First-principles data

At the r²SCAN+rVV10 level, wurtzite GaN with Gd on 8.33% of the cation sites ((0001) film at -3% biaxial strain, one quasi-random Ga44Gd4N48 cell) shows a density of 6.660 g/cm³, an effective polar phonon frequency (perpendicular to c) of 563 cm-1 and an effective polar phonon frequency (along c) of 534 cm-1.
At the r²SCAN+rVV10 level, polar orthorhombic (Pca21) Hf0.5Zr0.5O2 with Y on 6.25% of the cation sites and compensating vacancies on 1.56% of the O sites ((111) layer biaxially strained by +2%, one Hf15Zr15Y2O63 quasirandom cell, no configurational averaging) shows a density of 7.844 g/cm³ and an effective polar phonon frequency of 276 cm-1.